{"formula": "m-Hf₀.₅Zr₀.₅O₂ (010) slab in vacuum (P21/c, 6 cation layers)", "case": "Hf and Zr in alternate planes, at -1.5% biaxial strain, bare", "xc": "r2SCAN+rVV10", "remark": "not checked against measurements", "cation sublattice layer spacing L1–L2 (L1 at the face with the higher vacuum level E_vac) [Å]": 2.428, "cation sublattice layer spacing L2–L3 (L1 at the face with the higher vacuum level E_vac) [Å]": 2.687, "cation sublattice layer spacing L3–L4 (L1 at the face with the higher vacuum level E_vac) [Å]": 2.616, "cation sublattice layer spacing L4–L5 (L1 at the face with the higher vacuum level E_vac) [Å]": 2.683, "cation sublattice layer spacing L5–L6 (L1 at the face with the higher vacuum level E_vac) [Å]": 2.431}
{"formula": "inward diffusion of C at the Rh(111) surface", "case": "1.8 C atoms/nm², from its most stable site up to 2.15 Å deep to that 2.15 to 4.3 Å deep", "xc": "RPBE on rescaled rev-vdW-DF2 geometries", "overall ΔE‡ (no ZPE correction) [eV]": 2.38}
{"formula": "O2 on S's site in free-standing monolayer 2H-MoS2", "xc": "HSE06", "remark": "not checked against measurements", "E_f (q = 0) relative to O₂ gas and α-S [eV]": -1.34}
{"formula": "amorphous HfO₂ with 6.7×10¹⁴ OH/cm²", "case": "reaction O-HfCl3* + H2O → O-HfCl2(OH)* + HCl (co-reactant's ligand exchange; following O-H* + HfCl4 → O-HfCl3* + HCl; the grafted Hf is bonded to one O and one OH of the surface), 1.19 nm² cell", "xc": "rev-vdW-DF2//r2SCAN+rVV10", "remark": "r2SCAN+rVV10 missed its lab check on barriers; one patch of a glass that a learned potential made; the barrier may be largely the molecule's release from another site", "Ea (relative to the adsorbed state) [eV]": 0.84, "transition-state energy relative to the separated reactants [eV]": 0.05, "reverse barrier from an intermediate [eV]": 0.21, "overall kinetic barrier for reaction and desorption (largest cumulative climb between any state and a later one) [eV]": 1.16}